At the r2SCAN ΔSCF on r2SCAN+rVV10 geometries level, a surface Hf atom (bonded to 4 F and 4 O; 2.2 Å below the adsorbate-free surface's top heavy atom) beside intact adsorbed H2O on fluorinated monoclinic HfO2(-111) surface (18.3 F/nm²) (adsorption density 0.76 nm⁻²) (remark: its lab check passed, but had no case like this; the surface is metastable, as it has a lower form; a bond of the surface opens; less sure for a transition metal in a compound) shows an EB(Hf 4f7/2) − EB(substrate Hf 4f7/2) of 1.13 eV, an initial-state Hf 4f7/2 chemical shift referenced to the substrate signal of 0.80 eV and a Hf 4f7/2 XPS shift due to final-state effects, measured from the substrate's own peak of 0.33 eV.

At the HSE level, H interstitial in an amorphous In-Ga mixed oxide (In:Ga = 1:1 by moles of metal) (averaged across samples, EF at the CBM, relative to half the H2 energy) (remark: a learned potential made the glass; the activation energy is too high, to judge by measurements) shows a combined formation (lowest) and long-range migration energy, E_f + Eb, in the +1 charge state of 0.31 eV.

According to PBEsol on HSE06 geometries, the S_O-N_O complex in ZnO (charge 0, spin 1/2, about Cs symmetry, nucleus: N with 4 Zn at 1.97 to 1.98 Å, part of the defect and with the most spin) has an a_iso(¹⁴N) of 16.2 MHz, a dipolar hyperfine coupling T of ¹⁴N (A∥ = A_iso + 2T) of 23.0 MHz, a ¹⁴N NQCC of 3.26 MHz and a N↑ − N↓ in the atom's Voronoi cell of 0.492 electrons.

At the rev-vdW-DF2//r2SCAN+rVV10 level, the removal of one surface atom as NbF5(g) on clean Nb(110) surface after uptake of 9.8 F atoms/nm² (0.92 nm^2 surface supercell) (remark: not checked against measurements; an upper bound) shows a minimum removal energy over the sites sampled, any ligands coming from the surface of 7.15 eV.

According to LAK on r2SCAN geometries, an O atom (bonded to 1 In and 3 Zn; 3.23 Å from the defect) at an O vacancy (charge 0; the missing O was bonded to 1 In and 2 Zn; nearest metals Zn at 1.6 Å, Zn at 1.6 Å, In at 1.8 Å, In at 3.1 Å and In at 3.6 Å) in indium zinc oxide (amorphous, 5 In per 1 Zn) (remark: such values missed their lab check; a learned potential made the glass) has a nuclear quadrupole coupling constant C_Q of ¹⁷O of 2.89 MHz.

At the ωB97M-V with measured sublimation enthalpies level, the reaction Ir(EtCp)(chd)(g) + 3/4 O2(g) → Ir(s) + cyclo[C(CHCH3)CHCHCHCH](g) + C6H6(g) + 3/2 H2O(g) (chd: 1,3-cyclohexadiene) (remark: this method missed its lab check) shows an enthalpy of reaction at 298 K of -2.96 eV.

At the B3LYP-D4/C-PCM level, the second transition state in the aqueous oxidation of the Ge-Si bond of Ge(SiH3)2(OH)-SiH3 (a cluster model of SiGe) by ClO⁻ (3 further explicit waters, etchant at 1 mol/L, multistep oxidation; at this point: Ge-O forms, Ge-Si breaks and O-Cl breaks) shows a d(Ge–Si) for the bond to the leaving group of 2.463 Å, an imag. freq. (abs. value) of 216 cm⁻¹, a forming Ge–O bond distance of 2.852 Å and a forming bond–leaving group bond angle of 40 deg.

According to ωB97X-D3(BJ), the pre-reactive complex in the gas-phase oxidative addition of HBr to Rh(Me-amd)(CO) giving RhH(Me-amd)Br(CO) (singlet; Me-amd: N,N'-dimethylacetamidinate) has a scissile Br–H bond distance of 1.43 Å, a Br-H MBO (bond broken on reaction) of 0.94, a rhodium–bromine distance for the bond that the reaction forms of 2.49 Å, a MBO of the Rh–Br bond that forms in the reaction of 0.46, a rhodium–hydrogen distance for the bond that the reaction forms of 3.09 Å and a MBO of the Rh–H bond that forms in the reaction of 0.00.

According to HSE06 on r2SCAN+rVV10 geometries, wz-ZnO with a cation-site Ca concentration of 8.33% ((0001) epitaxial film, biaxial strain of -2%, alloy modelled by one Zn44Ca4O48 SQS, spatially uniform P reversal passing through hexagonal BN-like layers) has a calculated E_gap (at the transition state) of 2.82 eV.

According to LAK on r2SCAN geometries, α-Ga2O3 (R-3c) with Ti on 1.56% of the Ga sites (6.5×10²⁰ cm⁻³) (periodic array of neutral dopants, at the undoped r2SCAN lattice, site symmetry 1, no spin-orbit coupling) (remark: not checked against measurements; another form is close in energy, and other methods may prefer it) has a centroid of the lowest minority-spin Ti d-derived conduction-band level above the VBM of 5.58 eV, a lower edge of the lowest minority-spin Ti d band in the conduction band relative to the VBM of 5.53 eV, a top of the lowest Ti d level in the minority-spin channel of the conduction band above the valence band maximum of 5.64 eV, an occupation of the lowest minority-spin Ti d level in the conduction band of 0.0 % and a localization on Ti of the lowest minority-spin Ti d level in the CB of 83 %.

At the harmonic transition-state theory on optB88-vdW//rev-vdW-DF2 level, dissociation of adsorbed RuH into adsorbed Ru and adsorbed H on Al/Ru-terminated RuAl(110) (remark: the same calculation in rev-vdW-DF2 missed its lab check on barriers) shows a lg(k_fwd/s⁻¹) at 200 °C of 13.0, a lg(k_fwd/s⁻¹) at 300 °C of 13.0, a lg(k_fwd/s⁻¹) at 400 °C of 13.0 and a log10 kb (s⁻¹ per site, unit coverages) at 300 °C of 10.3.

At the rev-vdW-DF2 level, substitutional Ir at a top-layer Si site of the Si-terminated tetragonal WSi2(112) surface (Ir does not stay on-site when relaxed) (remark: this method missed its lab check on pure metals; metastable, as the impurity lies over 1 eV lower away from the site) shows a formation energy of substitutional Ir on the Si site (referenced to the elemental solids) of 1.06 eV and a segregation energy E_seg with respect to the same type of site at a depth of 4.4 Å (negative if this site is favoured) of -1.23 eV.

According to DD-PBE0 on HSE06 geometries, N on O's site next to Zr on Al's site in alpha-Al2O3 (space group R-3c) (charge +1, spin 1/2, about C1 symmetry, nucleus: O with 3 Al at 1.85 to 2.01 Å and 1 Zr at 1.97 Å, 4.07 Å from the atom with the most spin) has an isotropic ¹⁷O HFCC of -4.97 MHz, a ¹⁷O anisotropic HFCC A_aniso (A∥ = A_iso + 2A_aniso) of -2.73 MHz, an e²qQ/h for ¹⁷O of 2.38 MHz and a N↑ − N↓ in the atom's Voronoi cell of 0.014 electrons.

At the DD-RSH-CAM level, Pt on Hf's site in HfZrO4 (space group P-1) (an ordered alloy) (remark: a charge may not be stable; the carriers may be the host's own) shows a maximum stable charge state of 2 e.

At the r2SCAN+rVV10 level, the reaction Si-O + HBr → Si-Br + H-O of one molecule with one Si-O bond in fluorinated silicate glass (SiOF) containing 7 at.% F (Si36F8O68 cell) (site selected for a low-lying product state, Si–O distance 1.63 Å, first shell of 4 O for the attacked Si and 2 Si for the leaving O, Si–O–Si = 128°) (remark: the glass is a bond-switching model; the highest of 2 saddles) shows a transition-state ΔZPE with respect to the free molecule and the bare glass of 0.13 eV.

According to PBEsol ΔSCF on r2SCAN+rVV10 geometries, a C atom (in a molecule with no bond to the surface; bonded to 3 H and N; one of 4 alike) of intact adsorbed W(NtBu)2(NMe2)2 on β-Si3N4(0001) (6.0 NH2/nm², 6.0 NH/nm²) (adsorption density 0.67 nm⁻²) (remark: its lab check passed, but had no case like this) has a BE(C 1s) relative to E_vac of the surface prior to adsorption (single-line experimental calibration) of 289.88 eV.

According to ωB97M-V//ωB97X-D3(BJ), the gas-phase dissociation TiPh(OMe)3⁻ → Ti(OMe)3 + Ph⁻ (remark: not checked against measurements) has an energy of dissociation at 0 K of 2.44 eV.

According to r2SCAN with a full core hole, an O atom (neighbours Zn at 1.93 Å (which has 4 O), Zn at 1.98 Å (4 O), Zn at 1.99 Å (3 O), Zn at 2.23 Å (4 O); 3.94 Å from the defect) at an O vacancy (charge +2; the missing O was bonded to 4 Zn; nearest metals Zn at 2.0 Å, Zn at 2.2 Å, Zn at 2.6 Å, Zn at 2.9 Å and Zn at 3.3 Å) in gallium zinc oxide (amorphous, 1 Ga per 5 Zn) (1 eV line broadening, absolute energy scale set by the measured peak of ZnO) (remark: such values missed their lab check; a learned potential made the glass) has an O K-edge XANES peak energy (peak 5 of 5) of 544.0 eV.

At the PBEsol ΔSCF on r2SCAN+rVV10 geometries level, a Cl atom (bonded to Hf; 4.6 Å above the adsorbate-free surface's top heavy atom) of intact adsorbed HfCl4 on α-quartz SiO2(10-10) with 7.6 vicinal silanols per nm² (adsorption density 0.76 nm⁻²) (remark: not checked against measurements) shows a chemical shift ΔEb of the chlorine 2p3/2 binding energy relative to chlorine bonded to hafnium in HfCl4 vapour of -1.59 eV.

According to r2SCAN ΔSCF on r2SCAN+rVV10 geometries, a C atom (bonded to H and 2 C, and to 2 W of the surface) of intact adsorbed Ru(EtCp)2 on pristine W(110) (adsorption density 0.88 nm⁻²) (remark: not checked against measurements; partly dissociated, with a bond stretched by over 18%) has a carbon 1s core-electron binding energy plus the adsorbate-free surface's work function, relative to C bonded to H, 2 C and Ru in gas-phase bis(ethylcyclopentadienyl)ruthenium(II) (1.43, 1.43 and 2.18 Å from its heavy neighbours) of -0.52 eV and an initial-state part of the C 1s shift (relative to C bonded to H, 2 C and Ru in gaseous Ru(EtCp)2, 1.43, 1.43 and 2.18 Å from its heavy neighbours, after adding the adsorbate-free surface's work function) of 1.98 eV.

According to HISS + transition-state theory with a kT/h prefactor, an In-centred dangling bond with As₂O₂ back-bonding near the In-terminated InAs(001)/Al2O3 interface (1.0 Å into the InAs from interface 1, the upper cation-terminated (001) face of InAs against Al2O3, total charge +1, reaction: In-H + H in a bond of the channel → bare In + H2) (remark: one path at one site in one model; the bonds that change differ from those named; not checked against measurements) has a log10(k_forward [s⁻¹]), ZPE included, at 125 °C of 3.7, a log10(k_forward [s⁻¹]), ZPE included, at 400 °C of 7.7, a common logarithm of the zero-point-corrected back-reaction rate in s⁻¹ at 125 °C of -7.3 and a common logarithm of the zero-point-corrected back-reaction rate in s⁻¹ at 400 °C of 1.2.

At the CCSD(T)//ωB97X-D3(BJ) level, the gas-phase dissociation MgCl(OSiMe3) → MgCl + OSiMe3 (remark: not checked against measurements) shows a BDE(0 K) of 5.11 eV.

According to r²SCAN, a free-standing 0.7 nm thick (0001) film of hexagonal Ti (space group P63/mmc) (3-layer slab) (remark: magnetic here, unlike the bulk, perhaps spuriously) has an optimized spacing between layers 1 and 2, counted from the top surface of 2.271 Å and an optimized spacing between layers 2 and 3, counted from the top surface of 2.271 Å.

According to RPBE//r2SCAN+rVV10, the reaction PH3(g) → PH2* + H* (dissociative adsorption; PH2 goes to the Ga atom and H to the As atom) at two bonded surface atoms (bare Ga and bare As) on clean GaAs(111)A-2×2 (1.66 nm² cell) (remark: not checked against measurements) has an adsorption energy before reaction, E(adsorbed) − E(separated) of -0.05 eV and a reaction energy ΔE, separated reactants → product of 0.20 eV.

According to r²SCAN, a Ga atom (with a share of the trapped electrons; neighbours O at 1.89, 1.94 and 2.01 Å; nearest metal Ga at 2.56 Å; 1.5 Å from the defect) at an O vacancy holding one H (charge -1; as H on metal; the missing O was bonded to 3 Ga and 1 Zn; nearest metals Ga at 1.5 Å, Ga at 1.8 Å, Zn at 2.2 Å, Ga at 2.4 Å and Zn at 3.4 Å) in a-In–Ga–Zn–O with cation ratio In:Ga:Zn = 1:4:1 (remark: such values missed their lab check; a learned potential made the glass; it may ionize in a larger cell; metals trap two of the electrons, and in HSE06 such forms are almost never as stable as charge +1) has a C_Q(⁷¹Ga) of 27.0 MHz and a quadrupolar asymmetry parameter ηQ of 0.57.

At the HSE06 on r2SCAN+rVV10 geometries level, wz-AlN with a cation-site Y concentration of 8.33% ((0001) epitaxial film, -2% biaxial strain, alloy modeled by one Al44Y4N48 SQS, polarization reversal of 48 formula units along the lowest path found without constraints) (remark: not checked against measurements) shows a ΔEsw (switching barrier) of 69.6 meV per formula unit.

At the transition-state theory with Eckart tunneling on r2SCAN-D4//ωB97X-D3(BJ) level, the protonolysis reaction HfF4 + CH3C(O)OH → Hf(CH3C(O)O)F3 + HF in the gas phase (remark: the same calculation in ωB97M-V missed its lab check on rates; overstated, as the saddle lies below the reactants) shows a log10 of the high-pressure-limit rate constant (cm³ molecule⁻¹ s⁻¹) at 100 °C of -10.4, a log10 of the high-pressure-limit rate constant (cm³ molecule⁻¹ s⁻¹) at 200 °C of -11.0, a log10 of the high-pressure-limit rate constant (cm³ molecule⁻¹ s⁻¹) at 300 °C of -11.5 and a log10 of the high-pressure-limit rate constant (cm³ molecule⁻¹ s⁻¹) at 400 °C of -11.9.

At the PBE0-D3(BJ)//ωB97X-D3(BJ) level, the gas-phase ligand exchange MoOF4 + Al(C2H5)3 → MoO(C2H5)F3 + Al(C2H5)2F (remark: not checked against measurements) shows a 298 K reaction enthalpy of -96.0 kJ/mol.

According to r2SCAN with HSE06 band edges, Ta on In's site in InAlP2 (space group P-4m2) (remark: such peaks were too low in GaN) has a peak emission energy Eem for hole capture at charge 0 (if radiative) of 1.07 eV.

At the HISS level, nitrogen substituting for oxygen near the interface of amorphous SiO2 on amorphous InGaZnO4 (site in the amorphous InGaZnO4 film, 2.5 Å off interface 1, bonds to 1 gallium, 1 indium and 1 zinc) (remark: one site in one model; a nearby site is lower; a lower state of another sort isn't counted; includes a wider rearrangement of the stack; not converged with the cell's size; an unsure charge correction; the same calculation in HSE06 missed its lab check) shows an effective correlation energy U_eff at charge state +3 of -0.86 eV.

At the ωB97M-V/SMD//B3LYP-D4 level, the intermediate in the aqueous cleavage of the Si-F bond of Si(OH)3-F by water (1 further explicit water, in pure water, associative path; at this point: adduct) shows a Wiberg bond order (WBO) of the silicon–fluorine bond to the leaving group of 0.52, an IAO net charge q(Si) of the central atom of 1.94 e and an intrinsic atomic orbital (IAO) charge of the departing fluorine of -0.64 e.

According to r²SCAN, an O atom (bonded to 1 In, 1 Ga and 2 Zn; to 1 In, 1 Ga and 1 Zn without the defect; 2.25 Å from the defect) at an O vacancy holding one H (charge -1; as H on metal; the missing O was bonded to 2 In, 1 Ga and 1 Zn; nearest metals Zn at 2.0 Å, Ga at 2.1 Å, In at 2.3 Å, In at 2.5 Å and In at 3.2 Å) in a-In–Ga–Zn–O with cation ratio In:Ga:Zn = 3:1:1 (remark: such values missed their lab check; a learned potential made the glass; it may ionize in a larger cell; metals trap two of the electrons, and in HSE06 such forms are almost never as stable as charge +1) has a nuclear quadrupole coupling constant C_Q of ¹⁷O of 3.11 MHz and a quadrupolar asymmetry parameter ηQ of 0.49.